Computed values

* YCo3Ga2 (space group P6/mmm): r2SCAN absorption of a small sphere in water (400 to 700 nm) 16 μm²/μm³, absorption of a small sphere in water (700 to 1350 nm) 4.9 μm²/μm³
* Hf4GaAl (space group P4/mcc): r2SCAN permittivity at 633 nm (ε1) 2.6, permittivity at 633 nm (ε2) 13
* ZrPt4 (space group Imma): r2SCAN interband ε2 (3 eV) 23, interband ε2 (5 eV) 10
* ScUTe3 (space group Cmcm): r2SCAN+rVV10 site moments (Sc) 0.04 μB, site moments (U) 2.73 μB
* C17H8Br2F4O2 (space group P-1): r2SCAN+rVV10 shifted to the HSE06 gap refractive index at 589 nm (at 23° from a) 1.62, refractive index at 589 nm (at 25° from b) 1.91, refractive index at 589 nm (at 29° from c) 2.22
* Ba2ScTeO6 (space group Fm-3m): r2SCAN permittivity at 633 nm (ε1) 3.4, permittivity at 633 nm (ε2) 0.08
* Sr3Ga2(SeO3)6 (space group R-3c): r2SCAN energy above hull 0.0 meV/atom, cohesive energy 4.36 eV/atom, density 4.46 g/cm³
* lead-zinc melilite (Pb2ZnSi2O7): r2SCAN shifted to the HSE06 gap refractive index at 589 nm (across c) 1.95, refractive index at 589 nm (along c) 1.98
* C8H16Cu4I4S4 (space group P4/n): r2SCAN+rVV10 electron effective mass 0.65 electron masses
* RuOF (space group P21/c): r2SCAN states at the Fermi level 0.26 per eV per atom
* SrMg5In7 (space group Imm2): r2SCAN wavelength (dip in reflectance) 670 nm, reflectance (dip in reflectance) 74 %
* Rb2IrNb3O12 (space group R-3m): r2SCAN volume 15.6 Å³ per atom